## AlN (wurtzite), Mg content 25% and Ge content 25% of cation sites, fully relaxed, single Al24Mg12Ge12N48 SQS, single domain
r2SCAN+rVV10 results
remark: not checked against measurements
piezoelectric tensor element e33: 1.28 C/m2
piezoelectric tensor element e31: -0.53 C/m2
piezoelectric tensor element e15: -0.32 C/m2
e31,f piezoelectric coefficient of a substrate-clamped film: -0.91 C/m2